DFT results

r2SCAN gives an isolated sheet of TiSn2S3Se3 a mean electron mass of 0.40 m_e.
PBE gives Cs2CaZnBr6 (space group Fm-3m) a mean electron mass of 0.32 m_e.
PBE gives lead metaniobate (space group R3) (remark: doubtful) a mean electron mass of 5.83 m_e.
PBEsol predicts that MgZnW2O8 (space group P2) (+1% strain along [001], no Poisson relaxation) has a mean electron mass of 1.85 m_e.
LDA predicts that CdZnSn4O10 (space group Amm2) has a mean electron mass of 0.20 m_e.
PBEsol predicts that Cs6ZnSnS6 (space group Cm) (+2.4% isotropic strain within the (100) plane) has a mean electron mass of 0.41 m_e.
LDA gives GeSc4Te7 (space group P-3m1) a mean electron mass of 0.60 m_e.
PBE predicts that Ba3ZrTi2O9 (space group Pmm2) (at 6 gigapascals) has a mean electron mass of 0.71 m_e.
PBE+D3(BJ) gives SnSi4C5 (space group P3m1) (under uniaxial strain of +1.5% in the [11-20] direction) a mean electron mass of 0.41 m_e.
PBE+D3 predicts that MgSn3O4 (space group Cm) has a mean electron mass of 0.39 m_e.
LDA predicts that an isolated sheet of Al6Se5S (remark: doubtful) has a mean electron mass of 0.46 m_e.
PBEsol predicts that InScO3 (space group R32) (+1.5% shear, axes [1-100] and [0001]) has a mean electron mass of 0.34 m_e.
PBEsol predicts that Ge3TiO8 (space group Immm) (in the unit cell of Ge3SiO8) (remark: doubtful) has a mean electron mass of 1.32 m_e.
PBE predicts that Sc4In3N7 (space group C2/m) (under uniaxial strain of +1% in the [010] direction) has a mean electron mass of 0.90 m_e.
r2SCAN+D3(BJ) predicts that sodium germanate (space group Cmc2_1) (+2.25% isotropic strain within the (001) plane) has a mean electron mass of 0.43 m_e.
PBE predicts that LiNbO3-type lithium tantalate (+1% isotropic strain within the (0001) plane) (remark: doubtful) has a mean electron mass of 1.00 m_e.
r2SCAN+D3(BJ) predicts that Hf3ZrSe8 (space group C2/m) (+2% biaxial strain parallel to (100), zero out-of-plane strain) (remark: doubtful) has a mean electron mass of 0.57 m_e.
PBE predicts that lonsdaleite (carbon) (+0.8% isotropic strain within the (0001) plane) has a mean electron mass of 0.39 m_e. Experiment gives unstrained C (diamond, Fd-3m) an electron mass of 0.386 m_e (single crystal, conductivity, time-resolved cyclotron resonance).
PBE+D3(BJ) gives InGa3Se3S (space group P3m1) (-2.4% isotropic strain within the (0001) plane) (remark: doubtful) a mean electron mass of 0.14 m_e.
rVV10 gives W3MoSe8 (space group P-6m2) a mean electron mass of 0.59 m_e.
PBEsol gives MgZnO2 (space group C2/m) (+1.5% isotropic strain within the (001) plane) a mean electron mass of 0.25 m_e.
PBEsol gives lanthanum yttrium oxide (space group P3m1) (at 10 gigapascals) a mean electron mass of 0.98 m_e.
r2SCAN+rVV10 predicts that an isolated sheet of magnesium titanate has a mean electron mass of 1.95 m_e.
LDA gives Al6MoO12 (space group R-3) (+2.25% shear, axes [11-20] and [1-100]) (remark: doubtful) a mean electron mass of 6.10 m_e.